Within DFT-HSE06, Ba3VO5 (space group I4/mcm) (remark: doubtful) is found to have a calculated widest gap in the density of states around E_F of 2.361 eV. Ba₂Sn₃O₈ (space group C2/m, monoclinic) was studied in DFT-r2SCAN, where its average distance from Ba to its 6 nearest neighbors equals 2.697 Å. Within PBEsol+SOC, the (010) surface of Ni5Ge (space group Cmmm) (5.2 Å film) is found to have a surface formation energy of 2.66 J/m^2. Within DFT-r2SCAN, the (100) facet of Ba₆CaMg (space group I4/mmm, tetragonal) (15.9 Å thick film) is found to have a vacuum work function of 2.40 eV.